Computed values

| Compound | Symmetry | Case | Theory | Remark | Formation energy [eV] |
|---|---|---|---|---|---|
| tetragonal Na₄Ag₄SeSTe₂ | I4mm | neutral Te monovacancy (V_Te), 24-atom cell, from the pure elements | LAK | doubtful: it includes the strain energy of another functional's geometry | 1.87 |
| La2Sb | I4/mmm | neutral La vacancy (8-fold site), 30-atom cell, Sb-rich | DFT-PBEsol | - | -0.72 |